DFT results

r²SCAN+rVV10 predicts that a parallel bilayer of MoSe2 with its upper layer shifted 5/12 of the cell's long diagonal from AbA AbA stacking (under a vertical pressure of 4 GPa, sites lettered from the bottom, anions in capitals, AbA BcB is at 1/3) (remark: not checked against measurements) has an enthalpy relative to AbA BcB stacking of 21.69 meV per unit cell, a perpendicular distance between facing atomic planes of neighbouring layers of 2.948 angstrom and an electrostatic potential difference (vacuum above minus vacuum below) of -62.3 mV.